LiRaB3S6 in Cc
functional: r2SCAN meta-GGA
ΔH_f: -1.05 eV/atom

Ca2Mg12Au7 in P-6
functional: r2SCAN meta-GGA
elastic tensor component C11: 87.3 GPa
elastic tensor component C12: 50.9 GPa
elastic tensor component C13: 55.3 GPa
elastic tensor component C33: 67.7 GPa
elastic tensor component C44: 29.2 GPa

K3Zn2FeF9 in C2/m
functional: r2SCAN+U
net spin moment: 0.00 Bohr magnetons per atom

CsNaHfSe3 in Cmcm
functional: r2SCAN+rVV10
d_NN(Hf–Se): 2.44 Å
d_NN(Na–Se): 2.78 Å
d_NN(Cs–Se): 3.67 Å

EuAu2Si2 in I4/mmm
functional: r2SCAN meta-GGA
elastic tensor component C11: 169 GPa
elastic tensor component C12: 44.0 GPa
elastic tensor component C13: 85.6 GPa
elastic tensor component C33: 179 GPa
elastic tensor component C44: 60.4 GPa
elastic tensor component C66: 29.4 GPa

BaSn2O3 in Imma
functional: r2SCAN meta-GGA
electric field gradient (EFG) V_zz at barium nuclei: 13.9 ×10²¹ V/m²
EFG asymmetry parameter η at the Ba site: 0.36
absolute value of eQV_zz/h at the barium nucleus: 79.1 MHz
position of the highest-frequency peak in the barium NQR spectrum: 40.4 MHz
electric field gradient (EFG) V_zz at tin nuclei: -26.4 ×10²¹ V/m²
EFG asymmetry parameter η at the Sn site: 0.30

BaSr2Bi2 in P-3m1
functional: r2SCAN+rVV10
calculated hydrostatic deformation potential of the lowest direct gap (dE/d ln V): 0.26 eV
bulk modulus B: 21.6 GPa

Pd2AgBi2 in Immm
functional: r2SCAN meta-GGA
D(E_F): 0.42 per eV per atom

La2Pd4ZnSi3 in P-4m2
functional: r2SCAN meta-GGA
zinc 3d occupation number per atom: 10
occupied Zn 3d band center relative to the Fermi level: -7.59 eV
silicon 3p occupation number per atom: 2.9
occupied Si 3p band center relative to the Fermi level: -3.06 eV

K2LiPaTe4 in P2/m
functional: r2SCAN+rVV10
average Bader volume per K atom: 22.4 Å3
average Bader volume per Li atom: 4.4 Å3
average Bader volume per Pa atom: 22.4 Å3
average Bader volume per Te atom: 50.6 Å3

Li7N2I in R3m
functional: r2SCAN meta-GGA
d_NN(Li–N): 1.96 Å
smallest lithium–lithium separation d_min: 2.06 Å
d_NN(Li–I): 2.84 Å

Tm4Rh7Ge6 in Im-3m
functional: r2SCAN meta-GGA
volume: 16.7 A^3/atom